Simulation summary

At the PBEsol + Kubo-Greenwood level, randomly distributed O interstitials in trinickel aluminide (Ni3Al) (space group #221) (2.9 for every 100 sites of the host lattice, starting from ferromagnetic order, stationary atoms, mean over transport directions) (remark: not checked against measurements; any ferromagnetism of this host is weak, and may not be real) shows a spin-up residual resistivity (spin parallel to the initial moments) of 260 μΩ·cm and a residual electrical resistivity of the down-spin subband alone (initial moments taken as spin up) of 130 μΩ·cm.